| formula | symmetry | system | functional | remark | cleavage energy E<sub>cl</sub> [J/m²] |
|---|---|---|---|---|---|
| WMoO6 | Pmn21 | sheet, 1 layer | DFT (LDA) | doubtful: it includes the strain energy of another functional's geometry | 0.3 |
| Bi<sub>3</sub>SbTe<sub>6</sub> | Pm | 2D sheet, 3 layers | PBE+D3(BJ) | - | 0.4 |
| SnGeSe<sub>4</sub> | C2/m | 2D sheet, 2 layers | PBE+D3(BJ) | - | 0.4 |
| 1T-SnSe<sub>2</sub> | P-3m1 | 2D sheet, 2 layers | PBE+D3(BJ) | - | 0.4 |